DFT results

compound, symmetry, method, result
Na3Ca2ReO6, No. 12, HSE06, calculated E_g 1.8 eV
Sr3In4Sn2, C2/m, r2SCAN, elastic modulus c11 62.3 GPa; elastic modulus c12 29.7 GPa; elastic modulus c13 11.7 GPa; elastic modulus c22 80.5 GPa; elastic modulus c23 24.1 GPa; elastic modulus c33 77.6 GPa
MnNi2Ga3, No. 123, r2SCAN, magnetic moment per atom 0.5 Bohr magnetons per atom
CaAgSeF, No. 129, r2SCAN, minimum calcium–fluorine bond distance d_min 2.36 Å; minimum silver–selenium bond distance d_min 2.78 Å
LaRhGa, No. 62, r2SCAN, position of the reflectivity dip 720 nm; dip reflectivity R_dip 49 %
C9H21AuBr5P, No. 9, r2SCAN+rVV10, average Bader volume of Au 22.8 Å³; average Bader volume of C 9.5 Å³; average Bader volume of P 9.5 Å³; average Bader volume of H 6.5 Å³; average Bader volume of Br 35.1 Å³
Rb2HgNbBr6, No. 166, r2SCAN+rVV10, minimum niobium–bromine bond distance d_min 2.58 Å; minimum rubidium–bromine bond distance d_min 3.56 Å; minimum mercury–bromine bond distance d_min 3.61 Å
Ca2BN2Br, R-3m, r2SCAN, electron density-of-states effective mass 0.43 m0; CB effective density of states at 300 K 7e+18 cm⁻³; energy distance from the lowest conduction band to the next 1.56 eV; hole mass 6.3 m0; density-of-states mass m_d* for holes 15 m0; valence band effective density of states N_v at 300 K 1.4e+21 cm⁻³
BaRuO4F, P-1, r2SCAN, average Bader volume of Ba 24.4 Å³; average Bader volume of Ru 11.7 Å³; average Bader volume of O 16.3 Å³; average Bader volume of F 14.7 Å³
Ni2Pd2Zn3, No. 166, r2SCAN, (ρλ)_max (worst transport axis) 10.7 ×10⁻¹⁶ Ω m²
LaNi2In5, No. 71, r2SCAN, lanthanum electric field gradient (V_zz) 9.15 ×10²¹ V/m²; EFG asymmetry parameter η at the La site 0.17; magnitude of C_Q(La) 45.6 MHz; La NQR frequency ν_NQR (highest line) 9.74 MHz; nickel electric field gradient (V_zz) 0.56 ×10²¹ V/m²; EFG asymmetry parameter η at the Ni site 0.86
BiVO4, C2/c, r2SCAN, non-SOC r2SCAN band gap 3.57 eV